formula; space group; system; functional; magnetization M [Bohr magnetons per atom]
Co; Fm-3m; (311) surface, 13.8 Å film; RPBE; 1.72